First-principles data

At the r2SCAN on HSE06 geometries level, manganese replacing hafnium (MnHf) in ordered Hf0.5Zr0.5O2 (space group Pc) (polar orthorhombic phase, Hf and Zr in alternate (001) planes, charge 0, spin 3/2, about C1 symmetry, nucleus: O with 1 Mn at 1.90 Å, 1 Hf at 2.07 Å and 1 Zr at 2.21 Å, 1.9 Å from the atom with the most spin) (remark: in a test radical the isotropic part was over 25% off the all-electron value) shows an isotropic ¹⁷O hyperfine coupling a of -0.36 MHz and an axial ¹⁷O hyperfine coupling b (A∥ = a + 2b) of 3.51 MHz. At the r2SCAN on HSE06 geometries level, interstitial Ag in alpha-Al2O3 (space group R-3c) (charge 0, spin 1/2, about C3 symmetry, nucleus: O with 4 Al at 1.92 to 2.11 Å and 1 Ag at 2.27 Å, 4.03 Å from the atom with the most spin, mean of 3 alike) (remark: this charge is never the stable one; in a test radical the isotropic part was over 25% off the all-electron value) shows an isotropic ¹⁷O hyperfine coupling a of -7.04 MHz and an axial ¹⁷O hyperfine coupling b (A∥ = a + 2b) of -1.24 MHz.